Simulation summary

a bilayer of GaSe-type Ga2SSe (Se-Ga-Ga-S from the bottom) on SnS2 midway between AbC AccA and AbC BaaB stacking (registry given bottom first, anions in caps, strained to a shared lattice constant a) was studied in optB86b-vdW (remark: not checked against measurements; sensitive to the choice of valence shells), where its energy relative to AbC AccA stacking equals 19.15 meV per unit cell and its interlayer spacing between the facing atomic planes equals 3.225 Å.
The reaction Sn(OiPr)* + iPrOH(g) → Sn(OiPr)2* + H* (on O) at a top Sn atom (originally bonded to 5 O) on adsorbate-free rutile-type SnO2(110) (surface area of 1.29 nm² per cell) was studied in r2SCAN+rVV10 (remark: not checked against measurements; a state may be metastable; sensitive to the slab's thickness), where its reaction energy of the ligand's uptake equals -0.20 eV.